Crystal; Symmetry; Case; Theory; Average nearest-neighbor outward relaxation at the defect site [Å]; Largest atomic shift in the host crystal [Å]
MgZn₂O₃; Cm; neutral vacant zinc site (site 1 of 4), 36 atoms/cell; DFT (PBEsol); 0.232; 0.366
AgCuAl; P3m1; neutral vacant copper site, 27 atoms/cell; DFT (PBEsol); 0.004; 0.116
TiTaRu₂; P4/mmm; neutral vacant tantalum site, 32 atoms/cell; DFT (PBEsol); -0.052; 0.108
Be2Ir4GaAl; R-3m; neutral Be vacancy, 32-atom cell; r2SCAN meta-GGA; -0.001; 0.051
Zr2SeTe3; P3m1; neutral Se vacancy, 24-atom cell; PBE+D3(BJ); 0.049; 0.049
Zr₄WC₅; R3̄m; neutral vacant carbon site (site 3 of 3), 30 atoms/cell; DFT (PBE); 0.177; 0.276
ordered Ta₀.₅Nb₀.₅Al₃; Cmmm; neutral antisite niobium on the tantalum sublattice, 32 atoms/cell; DFT (PBEsol); 0.001; 0.004
alpha-zirconium; -; neutral monovacancy, 36 atoms/cell; DFT (PBE); -0.019; 0.040
15R-zinc sulfide; -; neutral vacant zinc site (site 5 of 5), 40 atoms/cell; DFT (PBEsol); -0.070; 0.168
ordered BaZr₀.₅Ti₀.₅O₃; P4mm; neutral vacant oxygen site (next to 2 Zr), 40 atoms/cell; DFT-LDA; 0.017; 0.097
SiO2; Ima2; neutral Si vacancy, 36-atom cell; DFT (PBEsol); -0.138; 0.548
MoTaS₂Se₂; P3m1; neutral antisite sulfur on the tantalum sublattice, 24 atoms/cell; PBE+D3(BJ); 0.101; 0.258
MgZn3S2Se2; P3m1; neutral Mg vacancy, 32-atom cell; DFT (PBE); -0.170; 0.179
Ga2TeSe; P3m1; neutral Ga vacancy (site 1 of 8), 48-atom cell; PBE+D3(BJ); 0.029; 0.526
InGaTe2; P4/mmm; neutral Ga vacancy, 32-atom cell; r2SCAN meta-GGA; 0.080; 0.086
Be₄CuAl; Cm; neutral antisite copper on the beryllium sublattice (12-fold site), 36-atom supercell at -4.5% (110) epitaxial strain; DFT (PBE); 0.045; 0.086
ordered WS₀.₅Se₁.₅; P3m1; neutral antisite sulfur on the selenium sublattice (site 2 of 3), 24 atoms/cell; rev-vdW-DF2; -0.023; 0.023
L12 LaPd₃; -; neutral vacant lanthanum site, 32 atoms/cell; r2SCAN meta-GGA; -0.104; 0.104
LuPdIn; P31m; neutral Pd vacancy (next to 6 In and 3 Lu), 27-atom cell; r2SCAN meta-GGA; -0.088; 0.313
half-Heusler ZrCoBi; -; neutral antisite zirconium on the cobalt sublattice, 24 atoms/cell; r2SCAN meta-GGA; 0.169; 0.243
SnSi₆Ge₇; R3; neutral antisite tin on the silicon sublattice (site 1 of 2), 28 atoms/cell; DFT (PBEsol); 0.170; 0.172
B2 TiZn; Pm3̄m; neutral antisite titanium on the zinc sublattice, 32 atoms/cell; DFT (PBEsol); 0.011; 0.049
CoNiSi4; R-3m; neutral Si-on-Ni antisite, 24-atom cell; DFT (PBEsol); 0.094; 0.097
BiSbSeTe₂; R3m; neutral antisite bismuth on the antimony sublattice, 35 atoms/cell; PBE+D3(BJ); 0.050; 0.076